Calculated properties

Rh$_4$FeBa$_2$B$_4$ (space group Fmmm) | r²SCAN | E$_{form}$ -0.38 eV per atom
Y2FeS5 (space group P21) | r2SCAN+rVV10 | E$_{form}$ -1.57 eV per atom
Cr$_2$Ni$_2$Se$_5$ (space group P3) | r2SCAN+rVV10 | E$_{form}$ -0.61 eV per atom
VAlCa$_2$O$_6$ (space group P2$_1$/c) | r²SCAN | E$_{form}$ -3.13 eV per atom
Li2C2O4·8H2O (space group P-1) | r2SCAN+rVV10 | E$_{form}$ -1.21 eV per atom
Zn$_4$BaO$_5$ (space group Pmn2$_1$) | r²SCAN | E$_{form}$ -1.86 eV per atom
Fe$_3$Nb$_5$ (space group P4/mmm) | r²SCAN | E$_{form}$ 0.07 eV per atom
CaSiAs$_2$S$_6$ (space group P$\bar{1}$), no spin | r²SCAN | E$_{form}$ -0.74 eV per atom
Cd6BeCoCr16S32 (space group P3m1) | HSE | E$_{form}$ -1.00 eV per atom
Ti4Te5 (space group C2/m) | r2SCAN+rVV10 | E$_{form}$ -0.85 eV per atom
Co$_2$AgO$_4$ (space group Cm) | r2SCAN+U | E$_{form}$ -0.88 eV per atom
CoMg$_2$Se$_3$ (space group Imm2) | r2SCAN+rVV10 | E$_{form}$ -1.02 eV per atom
Si$_2$Sb$_2$Te (space group P$\bar{3}$) | r2SCAN+rVV10 | E$_{form}$ 0.04 eV per atom
Ge$_2$Se$_5$ (space group I4$_1$/acd) | r2SCAN+rVV10 | E$_{form}$ -0.21 eV per atom
Ba2Y2S5 (space group P2/m) | r²SCAN | E$_{form}$ -2.40 eV per atom
AlGaZnO$_4$ (space group P4$_1$22) | r²SCAN | E$_{form}$ -2.45 eV per atom